* monoclinic ordered Ta1.5Nb0.5O5 in Cm, no. 8: DFT (PBEsol) mean Ta–neighbor distance (6 nearest neighbors) 1.987 angstrom, mean Nb–neighbor distance (6 nearest neighbors) 1.993 angstrom